Calculated properties

formula	case	functional	zero-point correction to the activation barrier (from an intermediate) [eV]	ZPE correction to the transition-state energy (vs. separated reactants) [eV]	zero-point-energy correction to the reactant co-adsorption energy before reaction [eV]	zero-point energy correction to the reaction energy, from separated reactants to separated products [eV]
Si(111) whose top-layer Si atoms each carry one H	etch step (*Si)2SiF2 + HF(g) + NH3(g) → (*Si)SiF3 + *SiH + NH3(g) (HF breaking the Si-Si back bond, with NH3 as the proton's relay; once the site has reacted with 1 HF), 1.15 nm² cell	r²SCAN+rVV10	-0.16	0.09	0.16	0.04